First-principles data

| Compound | Space group | Case | Functional | Remark | Result |
|---|---|---|---|---|---|
| CuAl | C2/m | Ti on Al's site, the 4i Al site whose nearest neighbor is Cu at 2.50 Å, cell with β = 125° | PBEsol + defect scattering theory | not checked against measurements | direction-averaged residual resistivity per atomic percent in the dilute limit 19.0 μΩ cm per at.% |
| CaSi | Cmcm | off-center Cl on Si's site | RPBE + defect scattering theory | not checked against measurements | direction-averaged residual resistivity per atomic percent in the dilute limit 41.4 μΩ cm per at.% |
| Pd2Al3 | P-3m1 | off-center substitutional N at the Pd site | LAK + defect scattering theory | not checked against measurements | direction-averaged residual resistivity per atomic percent in the dilute limit 26.9 μΩ cm per at.% |
| Mo5Si3 | I4/mcm | off-center N on Si's site, the 4a Si site | PBEsol + defect scattering theory | not checked against measurements; another form has nearly the same energy | direction-averaged residual resistivity per atomic percent in the dilute limit 38.7 μΩ cm per at.% |
| Al | Fm-3m | substitutional Hf atom (HfAl) | r2SCAN + defect scattering theory | - | dρ_0/dc (c → 0) 6.09 μΩ cm per at.% |
| TiSi2 | Fddd | Ag-for-Ti substitution (AgTi), cell axes in order of increasing length a, b, c | PBEsol + defect scattering theory | not checked against measurements | direction-averaged residual resistivity per atomic percent in the dilute limit 41.7 μΩ cm per at.% |
| Ta | Im-3m | substitutional P atom (PTa) | LAK + defect scattering theory | - | dρ_0/dc (c → 0) 6.32 μΩ cm per at.% |
| TaSi2 | P6222 | O interstitial (O_i) | PBEsol + defect scattering theory | not checked against measurements | direction-averaged residual resistivity per atomic percent in the dilute limit 38.1 μΩ cm per at.% |
| Al3Sc | Pm-3m | Cu on Sc's site | RPBE + defect scattering theory | not checked against measurements | dρ_0/dc (c → 0) 18.6 μΩ cm per at.% |
| Al4Ca | I4/mmm | Al interstitial (Al_i) | LAK + defect scattering theory | not checked against measurements; less reliable, as a host atom has left its site | direction-averaged residual resistivity per atomic percent in the dilute limit 24.3 μΩ cm per at.% |
| NiSi | Pnma | off-center substitutional O at the Ni site | RPBE + defect scattering theory | not checked against measurements | direction-averaged residual resistivity per atomic percent in the dilute limit 21.8 μΩ cm per at.% |
| Au | Fm-3m | substitutional Cl atom (ClAu) | LAK + defect scattering theory | - | dρ_0/dc (c → 0) 6.57 μΩ cm per at.% |